First-principles data

- baddeleyite-type hafnium oxide, gold substituting for hafnium (Au(Hf)), total magnetic moment 1 μB for q = -2 and 0 μB for q = -3: DD-r2SCAN (remark: it has rearranged away from the named sites; the carrier changes its orbital on the way; one vibration describes it poorly; the host also self-traps holes; such barriers missed their lab check, and real ones can be far lower) non-radiative hole-capture barrier by Marcus theory, starting from charge state -3 0.58 eV
- silicon, scandium in an interstitial position (Scᵢ), total magnetic moment 2 μB for q = +1 and 3 μB for q = 0: DD-r2SCAN (remark: the spin is unsure; such barriers missed their lab check, and real ones can be far lower) Marcus barrier height for electron trapping at the defect with charge +1 0.22 eV